DFT results

1. Au2In (space group Cmcm): PBEsol+SOC electronic density of states near the Fermi level (within about 0.2 eV) 0.331 states/eV per atom